{"formula": "Al2GeS", "sg": "I-42d, No. 122", "case": "(110) facet, 7.9 Å thick layer", "xc": "r²SCAN", "surface energy per unit area [J/m²]": 0.77}
{"formula": "intermetallic NiAuSn6", "sg": "R-3, No. 148", "case": "(10-10) facet, 5.5 Å thick layer", "xc": "PBEsol", "surface energy per unit area [J/m²]": 0.49}